First-principles data

formula	space group	theory	remark	magnetic moment [μB per atom]
Ru2LiB2	P4/mbm	r2SCAN	-	0.0
WSm2Ba3O9	P-3m1	r2SCAN	4f moments left out	0.0